First-principles data

With DD-RSH-CAM with spin-orbit coupling, we obtain for GeSeS (P21/c) a computed energy gap of 3.16 eV. Calculations on GdAg24Rh7F48 (P-1) with r2SCAN yield a computed energy gap of 1.23 eV. Calculations on Zr30In4BCBi18 (#157) with r2SCAN yield a volume per atom of 22.6 Å³ per atom. With HSE06, we obtain for Mg6Ca15Sb4As2S12 (#12) a computed band gap with SOC of 1.28 eV. Calculations on wittichenite (Cu3BiS3) with r2SCAN yield a G of 14 GPa and an E-modulus of 39 GPa. With r2SCAN, we obtain for ScHf2IrGeSi (Cmcm) a G of 63 GPa and an E-modulus of 165 GPa. Calculations on the ordered In0.8Al0.2As (0 0 1) surface (#119) with r2SCAN yield a γ_surf of 0.76 J m⁻². Calculations on Tc on Mo's site in La2Mo3O12 (P-421m) with the study of a defect in HSE06 (with r2SCAN's lattice and size correction) yield a HSE06 dopant donor ionization energy E_C − E_D of 1.76 eV, a defect acceptor charge transition level (CTL) relative to E_V from the HSE06 hybrid functional of 4.39 eV and a HSE06 trap depth of the deepest defect level, relative to the nearest band edge of 1.76 eV. With PBEsol, we obtain for Heusler SnHfPd2 a net spin moment of 0.00 μ_B/atom. Calculations on the Pt4Co5 (3 0 1) surface (#139) with r2SCAN yield an electron work function of 5.09 eV. With G0W0 from r2SCAN (with r2SCAN's spin-orbit coupling added), we obtain for M-type LuTaO4 (C2/c) a computed G0W0+SOC direct band gap of 6.43 eV and a computed difference between the direct and fundamental band gaps (G0W0+SOC) of 0.13 eV. Calculations on ordered Mg0.8Hg0.2S (#82) with r2SCAN yield a volume per atom of 23.3 Å³ per atom.